First-principles data

Mn₂InTaO₆ [R3, No. 146]; r2SCAN-L; largest spin moment on one atom: 4.448 μB
TaPtNi₂ [P4/mmm, No. 123]; EAM (force field) (remark: without LO-TO splitting); highest zone-center phonon frequency: 256 cm-1
Fe₄Rh [I4/m, No. 87]; MS2; net magnetic moment: 2.24 μB/atom; vs measured: Fe0.8Rh0.2 (alloy): saturation moment per atom 2.42 μB
Co₄PtNi [P6̄m2, No. 187]; vdW-DF; net magnetic moment: 1.29 μB/atom
Ba₂LuO₃F [P4/nmm, No. 129]; r2SCAN meta-GGA; formation energy: -3.54 eV/atom
TaAsTe [Immm, No. 71]; PET-MAD-S 1.6 (machine-learned potential); shear modulus (Hill average): 61.71 GPa; Young's modulus (Hill average): 152.6 GPa; Poisson's ratio (Hill average): 0.236; longitudinal speed of sound in a polycrystal: 4.206 km/s; transverse speed of sound in a polycrystal: 2.471 km/s; elastic Debye temperature: 295.6 K
Hf₂GaN [R3̄m, No. 166]; MACE-MPA-0 (machine-learned potential); formation energy: -1.11 eV/atom
YAlCO [R3̄m, No. 166]; DFT (PBEsol); bulk modulus: 163 GPa
FeNi₃S₄ [P4̄3m, No. 215]; DFT-LDA; calculated band gap: 0.00 eV
TiMoIr2Co4 [Amm2]; r2SCAN meta-GGA; volume: 12.4 Å³/atom
HfZr₂Ag [P4/mmm, No. 123]; r2SCAN meta-GGA; volume: 21.4 Å³/atom
GdY₃Sc₄O₁₂ [Pm, No. 6]; r2SCAN meta-GGA; hole mass (harmonic mean over directions): 1.015 m_e; largest spin moment on one atom: 6.915 μB
RbKOsO₂F₄ [Cm, No. 8]; HSE06 hybrid DFT; calculated band gap: 3.22 eV
Sr₂FeAsO₆ [I4/m, No. 87], FM ordering; HLE17; onset of strong absorption (10 per μm): 1.645 eV; reflectance at 589 nm: 27.70 %; refractive index at 589 nm: 2.613; extinction coefficient at 589 nm: 1.184; refractive index at 193 nm: 1.772; extinction coefficient at 193 nm: 0.332
A-type yttrium oxide [P3̄m1, No. 164], uniaxially strained by -3.6% along [11̄00]; HSE06 hybrid DFT; lattice constant a: 3.572 Å; lattice constant c: 5.890 Å; density: 5.594 g/cm³; mean distance to the nearest neighbour: 2.227 Å; shortest distance from Y to its first shell of neighbours: 2.181 Å; longest distance from Y to its first shell of neighbours: 2.638 Å; vs measured: unstrained Y2O3 (cubic, Ia-3): density 5.03 g/cm³ (theoretical density)
RhCu5 [P4/mmm]; PET-OMat-S (machine-learned potential); volume: 12.3 Å³/atom
MnS₆F₂ [C2/m, No. 12], (110)-layered antiferromagnetic order; GW (G0W0 from r2SCAN); calculated band gap: 3.12 eV
Ni9ZnP2 [P4/mmm]; DFT (PBEsol); elastic constant C33: 307.8 GPa; elastic constant C44: 108.9 GPa; Poisson's ratio (Hill average): 0.324; longitudinal speed of sound in a polycrystal: 6.282 km/s; transverse speed of sound in a polycrystal: 3.206 km/s; elastic Debye temperature: 489.3 K
Lu₂YAlO₆ [R3̄, No. 148], lattice parameters set to La₂YAlO₆ values; r2SCAN meta-GGA (remark: doubtful); hole mass (harmonic mean over directions): 1.575 m_e
TiTaFeIr [F4̄3m, No. 216]; MACE-MPA-0 (machine-learned potential) (remark: without LO-TO splitting); highest zone-center phonon frequency: 221 cm-1
Rb2MgIBr3 [Immm]; r2SCAN meta-GGA; hole mass (harmonic mean over directions): 1.059 m_e
ScNiZnAl [F-43m]; DFT (PBEsol) (remark: without LO-TO splitting); highest zone-center phonon frequency: 288 cm-1
Nb₃TiSi₂Sn₂ [P6̄m2, No. 187]; r2SCAN meta-GGA; formation energy: -0.28 eV/atom
BaCa₅ZrO₈ [Immm, No. 71]; r2SCAN meta-GGA; volume: 15.7 Å³/atom
Ba2SrTi3O9 [Cm], +3% shear strain between [001] and [100]; DFT (PBEsol); energy relative to the unstrained cell: 2.949 meV/atom; shear stress: 2.912 GPa
Pd2Sn3 [P63/mmc]; PET-OMat-S (machine-learned potential); formation energy: -0.42 eV/atom
ordered CrTa₀.₅Nb₀.₅C₂ [Cmmm, No. 65]; DFT (PBEsol); density of states within about 0.4 eV of the Fermi level: 0.613 states/eV per atom; spin polarisation near the Fermi level: 40.05 %; largest spin moment on one atom: 1.711 μB; energy relative to the P2/m order: 57.99 meV/atom
LiTaIrAl [F-43m]; HISS; mean electron effective mass: 0.35 m_e
MoCo [R3̄m, No. 166]; r2SCAN meta-GGA (remark: not the ground state); formation energy: 0.34 eV/atom
CaBi₂HfO₆ [P6̄m2, No. 187]; SevenNet-l3i5 (machine-learned potential); volume: 16.1 Å³/atom
tellurium dioxide [C2/c, No. 15]; r2SCAN+D3(BJ); hole mass (harmonic mean over directions): 0.986 m_e
CaGe₂P₂ [R3̄m, No. 166], (0001) biaxial strain, ε = +0.8%; r2SCAN-L; density of states within about 0.2 eV of the Fermi level: 0.057 states/eV per atom